Computed values

[PET-OMAD-S (machine-learned potential)] tetragonal MgCaSb2 [I4/mmm, No. 139] (remark: without LO-TO splitting): top zone-centre optical mode = 281 cm^-1